Computed values

With HSE06 on r²SCAN geometries, we obtain for heavily Al-doped 4H-SiC (P6_3mc) with 2.08% substitution on the Si sublattice (1.0×10²¹ cm⁻³) (ordered neutral h-site dopants, 4 C neighbors, undoped-host lattice (r2SCAN), site sym. 3m, w/o SOC) (remark: not checked against measurements; another form is close in energy, and other methods may prefer it) a hole Fermi energy E_v − E_F of the undoped host at equal hole density in the rigid-band approximation of 0.169 eV and a rigid-band density of states at the Fermi level of the undoped host at the same hole concentration of 9e+21 per eV per cm³.
With r2SCAN, we obtain for He trapped at a vacancy of Sc in Al3Sc (space group Pm-3m) (He next to 12 Al) a nearest He–Al separation of 2.84 Å and a d(He–V_Sc) with the vacancy at the nearest ideal Sc site of 0.00 Å.
With HISS, we obtain for F_O in a-InGaZnO4 (where the removed O had bonds to Zn (1.97 Å), Ga (2.01 Å) and In (2.11 and 2.54 Å)) (remark: a learned potential made the glass; not checked against measurements; one site in one model) a reaction energy for filling the oxygen vacancy with ½F2 (charge state 0 → +1, Fermi level at the CBM, negative if favorable) of -4.63 eV and a reaction energy for filling the oxygen vacancy with ½F2 (charge state +2 → +1, Fermi level at the CBM, negative if favorable) of -5.66 eV.
Calculations on OH⁻ formation from gaseous WF3(OH) by electron-induced ion-pair dissociation, leaving WF3⁺ with B2GP-PLYP-D3(BJ)//ωB97X-D3(BJ) (remark: not checked against measurements; a ground state's spin is unsure) yield a minimum energy thermochemically required for the reaction at 0 K of 11.35 eV.
With binary-encounter-Bethe (BEB) theory on Hartree-Fock orbitals with an ωB97M-V threshold, we obtain for gaseous AsH2(iPr) (name: isopropylarsine) (remark: not checked against measurements) a maximum total EI cross section of 12.8 Å² and an electron ionization (EI) cross-section peak energy of 68 eV.
Calculations on the etch step *Hf + *OH + HCl(g) → *Hf-Cl + H2O(g) (HCl turning OH into H2O) on hydroxylated m-HfO2(-111) with 2.3 terminal OH and 2.3 μ-OH per nm² (in-plane supercell area: 1.31 nm2) with HSE06-D3(BJ)//r²SCAN+rVV10 (remark: not checked against measurements; a barrierless path may exist; a lower path may exist; other bonds change too) yield an E_TS − E_products(ads) of 0.90 eV.
With optB86b-vdW on r²SCAN geometries, we obtain for Mn_N in dititanium nitride (Ti2N) (space group P42/mnm, #136) (remark: not checked against measurements) a heat of solution of manganese (references: bulk Mn, N2) of 6.61 eV.
With optB88-vdW//rev-vdW-DF2, we obtain for Ru(chd)(CO)3 adsorbed on Ru(0001) precovered with 7.5 O per nm² (1.59 nm² cell, chd: 1,3-cyclohexadiene) (remark: the same calculation in rev-vdW-DF2 missed its lab check on clean surfaces) an adsorption energy ΔE_ads (exothermic negative) of -2.42 eV and a weakening of adsorption relative to the clean surface (positive if weaker) of 1.02 eV.